First-principles data

* cubic Al (aluminium) (Fm3̄m), (111) cleavage with Ga replacing Al atoms at the fracture plane, 1 Ga per 4 primitive in-plane unit cells (planar density 3.63 × 10¹⁴ cm⁻²), electrically neutral cell, fracture plane between layers initially 2.30 Å apart: r²SCAN (remark: not checked against measurements) change in rigid work of separation per Ga atom relative to the pure crystal -0.26 eV, critical cleavage stress σc for rigid separation 12.4 GPa, relative shift of the maximum traction from the pure-crystal value -9.1 %